Calculated properties

| crystal | theory | remark | result |
|---|---|---|---|
| Zn0.25Cd0.75Se/Zn0.125Cd0.5Mg0.375S0.9375Se0.0625 on InP(001) | HSE06 + spin-orbit coupling | - | electron barrier from the first layer into the second 0.451 eV; hole barrier from the first layer into the second 0.771 eV; calculated first layer's gap 1.51 eV; calculated second layer's gap 2.73 eV |
| BiTi/a-Al2O3 | r2SCAN | a learned potential made the glass | work function of the parted electrode 4.06 eV; unrelaxed work of separation 0.487 J/m² |